Calculated properties

We ran r2SCAN+rVV10 on P-31m Ta2N(11-2-1) on P-6m2 LiPd(0001) and found that its separation work is 3.54 J m-2, its minimum interfacial distance is 2.54 angstrom and its contact potential is -0.865 eV.